DFT (PBEsol) gives the neutral point defect Hf_Sb (next to 3 Hf and 3 Zr) in HfZr3Sb2P2 in P3m1 (supercell of 32 atoms) a DOS within ~0.4 eV of EF of 0.465 states/eV per atom.

DFT (LDA) predicts that the point defect C_Se (3-fold site) in laitakarite (Bi4Se3) (1-in-12 replacement) (remark: doubtful: it includes the strain energy of another functional's geometry) has a substitutional energy of 4.8 eV.

DFT (r2SCAN) predicts that a (100)-oriented Lu2Ni2In surface in P4/mbm (10.8 Å slab) has a calculated band gap of 0.0 eV.

vdW-DF-cx gives a (110)-oriented film of MgZrNi2 (approximately 9 Å thick, with Al on the outermost Mg sites) a work function of 3.6 eV.

DFT (r2SCAN) gives the point defect Sn_Se in stannite copper zinc germanium selenide (1-in-16 replacement) a substitutional energy of 2.1 eV.

hybrid DFT (HSE06) predicts that the point defect Sn_Sb (3-fold site) in BaSb3 in C2/m (1-in-24 replacement) has a DOS within ~0.4 eV of EF of 0.118 states/eV per atom.

DFT (PBEsol) gives the point defect Ta_V (6-fold site) in Ti2V3C4 in C2/m (1-in-9 replacement) a DOS within ~0.4 eV of EF of 0.424 states/eV per atom.

BEEF-vdW predicts that a (100)-oriented TiV2Mn surface in Immm (4.4 Å slab) (remark: doubtful) has a net magnetization of 0.5 μ_B/atom.